Calculated properties

Calculations on the In_Al defect in Mo₃Al₂C in #213 (1 out of 8) with r2SCAN yield a ΔE_sub of 1.11 eV.
With vdW-DF3-opt1, we obtain for the Rh_Ge defect in GeBi₂Te₄ in #166 (1 out of 4) (remark: doubtful: it includes the strain energy of another functional's geometry) a ΔE_sub of 0.52 eV.
With r2SCAN+SOC, we obtain for the Ca_Sr defect in SrAuAg in #62 (1 out of 8) (remark: doubtful: it includes the strain energy of another functional's geometry) a ΔE_sub of 0.10 eV.
With LDA, we obtain for the Sn_Al defect in CuAlSTe in #24 (1 out of 8) (remark: doubtful: it includes the strain energy of another functional's geometry) a ΔE_sub of 1.86 eV.
Calculations on the As_Sb defect in AgSbO₃ in #12 (1 out of 6) with PET-OMAD-S (machine-learned potential) yield a ΔE_sub of 0.90 eV.
Calculations on P substituting for Se in Ni3InSnSe2 in R-3m (1 in 8) with LDA (remark: doubtful: it includes the strain energy of another functional's geometry) yield a ΔE_sub of -0.10 eV.
With HSE06, we obtain for In substituting for Tl in Li2AgTlCl6 in R3 (1 in 4) a ΔE_sub of -1.98 eV.
With optB88-vdW, we obtain for the Ba_Ca defect in Ca₂SnO₄ in #55 (1 out of 8) (remark: doubtful: it includes the strain energy of another functional's geometry) a ΔE_sub of 1.64 eV.
Calculations on Ag substituting for Ir in Ti3Ir2Si3 in Cmcm (1 in 12) with r2SCAN yield a ΔE_sub of 2.45 eV.
Calculations on the Cu_Mg defect (14-fold site) in Mg₅PdAl in #123 (1 out of 20) with r2SCAN+rVV10 yield a ΔE_sub of 0.51 eV.
With HSE06+D3(BJ), we obtain for the Se_Te defect (next to 3 Bi and 3 Sb) in BiSb₃Te₃ in #12 (1 out of 18) (remark: doubtful: it includes the strain energy of another functional's geometry) a ΔE_sub of -0.24 eV.
With r2SCAN, we obtain for the Zr_Lu defect in LuMoO₄ in #15 (1 out of 4) a ΔE_sub of 0.67 eV.
With SOGGA11, we obtain for the Ti_Ga defect (site 2 of 2) in CaGa₄O₇ in #15 (1 out of 8) (remark: doubtful: it includes the strain energy of another functional's geometry) a ΔE_sub of -1.60 eV.
Calculations on the Au_Ag defect in Ti₃Ag in #129 (1 out of 8) with r2SCAN+SOC (remark: doubtful: it includes the strain energy of another functional's geometry) yield a ΔE_sub of -0.76 eV.
Calculations on the Ag_Ir defect in LaIrNi₂ in #160 (1 out of 8) with MACE-MPA-0 (machine-learned potential) yield a ΔE_sub of 1.11 eV.
Calculations on the Ir_Rh defect (next to 1 P) in Rh₂Ni₂AsP in #99 (1 out of 8) with SCAN (remark: doubtful: it includes the strain energy of another functional's geometry) yield a ΔE_sub of 1.04 eV.
With r2SCAN, we obtain for the Ga_Ag defect in Ag₂CdGeS₄ in #31 (1 out of 8) a ΔE_sub of 0.64 eV.
With MACE-MPA-0 (machine-learned potential), we obtain for the La_Ba defect in Ba₂Pd₃AuIn₄ in #21 (1 out of 6) a ΔE_sub of -0.13 eV.
Calculations on the In_Mg defect in Ca₃Mg₂Ag in #123 (1 out of 8) with PET-OMat-S (machine-learned potential) yield a ΔE_sub of -0.98 eV.
With PBEsol, we obtain for the Ni_Fe defect in Hf₄FePt in #124 (1 out of 4) a ΔE_sub of -0.30 eV.
Calculations on Se substituting for Si in Ca3SiO in Imma (1 in 6) with PET-MAD-S 1.6 (machine-learned potential) yield a ΔE_sub of -1.47 eV.
With MACE-MPA-0+D3(BJ) (machine-learned potential), we obtain for Br substituting for S (site 3 of 4) in Cd4Zn3S4Se3 in R3m (1 in 12) a ΔE_sub of 0.27 eV.
With r2SCAN, we obtain for the As_Sb defect (site 1 of 4) in In₃Ga₂PSb₄ in #44 (1 out of 12) a ΔE_sub of -0.24 eV.
Calculations on the Ga_Al defect (6-fold site) in CaY₂Cu₂Al₇ in #166 (1 out of 28) with HSE06 yield a ΔE_sub of -0.04 eV.